crystal, symmetry, case, method, remark, formation enthalpy [eV atom⁻¹], observed
ordered CaZn₀.₅Cd₀.₅P, #10, -, DFT (r2SCAN), -, -0.84, -
TaFeGe, #186, -, PET-OMat-S (machine-learned potential), -, -0.24, -
N₂SI₂, #14, "two-dimensional structure, 1-layer", rev-vdW-DF2, -, 0.50, -
PdAuSnSb, P3m1, -, r2SCAN+SOC, doubtful: it includes the strain energy of another functional's geometry, -0.28, -
VW2Pd12, I4/m, -, DFT (PBEsol), -, -0.16, -
Lu₂S₂Te, #71, -, DFT (r2SCAN), -, -2.09, -
Bi4SO3Te2, C222, -, rMS-RPBEl, doubtful: it includes the strain energy of another functional's geometry, -0.45, -
Ag₃Sn, #63, -, hybrid DFT (HSE06), -, 0.02, Ag3Sn (Pmmn): formation enthalpy = -16.8 kJ/mol (298 K)
HfCuGe₂, #129, -, hybrid DFT (HSE06), doubtful: it includes the strain energy of another functional's geometry, -0.44, -
In₃Al₆BC₂, #12, -, DFT (r2SCAN), -, 0.01, -
ordered Hg₀.₂Zn₀.₈Se₀.₂S₀.₆Te₀.₂, #6, -, optB88-vdW, doubtful: it includes the strain energy of another functional's geometry, -0.71, -
ordered MgSb₁.₅As₀.₅, #8, -, PET-OMAD-S (machine-learned potential), -, -0.18, -